Calculated properties

[r2SCAN+rVV10] a-Al2O3 with an OH site density of 7.2 sites/nm², reaction O-[C3H9Si]* + AlMe2(OiPr) → O-AlMe(OiPr)* + [C3H9Si]Me (AlMe2(OiPr) = isopropoxodimethylaluminium) at a full inhibitor layer of (dimethylamino)trimethylsilane (bound by SiMe3(NMe2) + H* → SiC3H9* + C2H7N; 2.7 per nm²), less one molecule per cell,, 1.11 nm² surface unit cell (remark: one patch of a glass that a learned potential made; the slab has a lower form): reacting Si-C distance at the transition state = 2.23 Å, reacting Al-O distance at the transition state = 1.74 Å, reacting Si-O distance at the transition state = 1.92 Å, reacting Al-C distance at the transition state = 2.10 Å